Computed values

crystal & system & functional & length of the new N-Ti bond in the product [Å] \\
\hline
F-covered TiN(111) with all sites of the next N plane occupied by F & reaction F* + aniline → NHPh* + HF, supercell area of 0.93 nm² & r2SCAN+rVV10 & 2.19 \\